Simulation summary

crystal, system, method, remark, polarization switching barrier [meV per formula unit], "energy of the switched state relative to the initial state, with the dopant sites unchanged [meV per formula unit]", "½ΔP on switching, c-axis component [μC cm⁻²]"
"wz-Al0.75Sc0.25N with Si and compensating vacancies on 6.25% and 2.08% of the cation lattice sites, respectively", "uniform switching path through layered-hexagonal, (0001) film, ε_biax = 0%, one quasirandom Al32Sc12Si3N48 cell", DFT (r2SCAN), not checked against measurements, 294.0, -0.6, 116.9